orthorhombic OSn (Pmn2_1) (shear strain of +4.5% between the [100] and [001] directions) was studied in HSE06+D3(BJ), where its calculated minimum direct band gap equals 2.760 eV. Experimentally, unstrained OSn (P4/nmm) has a smallest direct gap of 2.27 eV.
tetragonal Co5CuPt (I4mm) was studied in PBEsol, where its density of electronic states g(E) within roughly 0.2 eV on either side of the Fermi level equals 1.009 states/eV per atom, its spin polarization ratio near the Fermi energy equals -66.85 % and its highest spin moment of any atom equals 1.706 μB.